Simulation summary

r2SCANh predicts that delafossite CuInO2 has a ΔHf of -1.35 eV atom⁻¹.